First-principles data

Crystal & Symmetry & Case & Method & Remark & Result \\
\hline
magnesium on Mo sites in the tetragonal MoSi₂(110) / Ti-terminated TiN(111) coincidence interface & - & one impurity atom per 0.71 nm², near-coincidence match of 4:9 surface cells, in-plane rotation 0.1°, misfit accommodated by straining TiN 0.9% and 0.6% & RPBE & the same calculation in r2SCAN missed its lab check; an idealized interface, with no sites tried inside the TiN; the conductor would break within itself first & Rice-Wang change in the work of separation per solute atom (negative if embrittling) (solute on the TiN fracture surface) -0.75 eV \\
bilayer of GaSe-type GaInS2 (S-Ga-In-S from the bottom) on PtSe2 in AbC BccB stacking & - & site order bottom to top, uppercase = anion, coherently strained layers & optB86b-vdW & not checked against measurements & electrostatic potential step (vacuum above minus below) -324.8 mV; interlayer shear mode of rigid layers 13.3 cm-1; interlayer breathing mode of rigid layers 27.1 cm-1 \\
fragmentation of adsorbed SiCl₂CH₃ into CH₃ and SiCl₂ adspecies on Si-terminated Mo₅Si₃(110) & - & - & harmonic transition-state theory on rev-vdW-DF2 & this method missed its lab check on barriers & log10 of the forward rate constant in s⁻¹ (200 °C) 0.3; log10 of the forward rate constant in s⁻¹ (300 °C) 2.5; log10 of the forward rate constant in s⁻¹ (400 °C) 4.0; log10 of the backward rate constant in s⁻¹ (300 °C, per site at unit coverages) 1.1 \\
Pt(CH₃)₂(CO)₂ + Si₂H₆ → Pt(SiH₃)₂(CH₃)₂(CO)₂ (gas phase, oxidative addition) & - & - & CCSD(T)//ωB97X-D3(BJ) & the same calculation in ωB97M-V missed its lab check on transition metals' reaction enthalpies & reaction enthalpy at 298 K -24.4 kJ/mol \\
Zn and Hf co-doped wurtzite AlN (16.7% and 16.7% of cation sites, respectively) & - & biaxially strained (+2%) (0001) film, single Al₃₂Zn₈Hf₈N₄₈ SQS, coherent polarization reversal through the layered hexagonal phase & r2SCAN & the same calculation in r2SCAN+rVV10 missed its lab check; real films switch at far lower fields & intrinsic coercive field from the path's steepest slope (forward) 20.4 MV/cm; intrinsic coercive field from the path's steepest slope (backward) 20.0 MV/cm \\
CH₃NH₂ adsorbed on η2-CuAl(001) terminated by Al and Cu (axes b < c < a) & - & - & rev-vdW-DF2 & - & zero-point energy change on adsorption 0.08 eV; net Bader charge on the adsorbate -0.09 e; work function change on adsorption (one adsorbate per 1.23 nm²) -0.70 eV; highest harmonic wavenumber of the adsorbate 3358 cm-1 \\
α-gallia & - & cobalt on the gallium site & DD-RSH-CAM & a further charge may be stable; this method missed its lab check & highest stable charge 2 e; lowest stable charge -1 e \\
alpha-quartz silicon(IV) oxide & P3₂21, #154 & rhenium on the silicon site, charge +2, spin 1/2, about C2 symmetry, nucleus: Si with 4 O at 1.58 to 1.73 Å, 3.28 Å from the atom with the most spin, mean of 2 alike & PBEsol on HSE06 geometries & the isotropic part lacks core polarization & isotropic ²⁹Si hyperfine coupling a -5.99 MHz; axial ²⁹Si hyperfine coupling b (A∥ = a + 2b) -1.09 MHz \\
aluminium nitride & - & ruthenium on the aluminum site, in the q = +1 charge state & r²SCAN + T-matrix & not checked against measurements; the defect's scattering is probably a little low; a charged defect's resonance can depend on the cell's size & lowest resonant phonon-scattering frequency (sharp or broad, from the scattering phase shifts) 2.8 THz \\
gas-phase protonolysis MoOF₄ + (CH₃)₃CNH₂ → MoO((CH₃)₃CNH)F₃ + HF & - & - & ωB97X-D3(BJ) & - & Mo-N distance (new bond in the first product) 1.88 Å; Mo-N Mayer bond order (new bond in the first product) 1.24; Hirshfeld charge on the Mo in the first product 0.99 e; H-F distance (new bond in the second product) 0.93 Å; H-F Mayer bond order (new bond in the second product) 0.97 \\
SiO2 on the polar faces of GaN & - & O atom (bonded to 1 Si at 1.58 Å and 1 Ga at 1.85 Å with an angle of 115°; 2.6 Å from the defect's centre; 1.4 Å into the amorphous SiO2 from the interface at the N face (000-1) of GaN) at an O vacancy (charge 0; 1.7 Å into the amorphous SiO2 from the interface at the N face (000-1) of GaN) in a stack & PBEsol ΔSCF on HSE06 geometries & atoms' shifts narrowly missed their lab check; one small model of the interface & core-level O 1s binding-energy shift (relative to the same atom without the defect) -0.22 eV; initial-state part of the O 1s shift (relative to the same atom without the defect) -0.11 eV; final-state (screening) part of the O 1s shift (relative to the same atom without the defect) -0.11 eV \\
beta-trisilicon tetranitride & P6₃/m, #176 & boron on the silicon site complexed with a silicon-on-nitrogen antisite defect, charge +1, spin 1/2, on the N site with 3 Si at a mean 1.73 Å, about C1 symmetry, nucleus: N with 1 B at 1.51 Å and 2 Si at 1.74 to 1.75 Å, 2.78 Å from the atom with the most spin & HSE06 & - & principal ¹⁴N hyperfine value (smallest in size) 20.6 MHz; principal ¹⁴N hyperfine value (middle in size) 21.0 MHz; principal ¹⁴N hyperfine value (largest in size) 39.8 MHz; core-polarization part of the isotropic ¹⁴N hyperfine coupling -5.95 MHz \\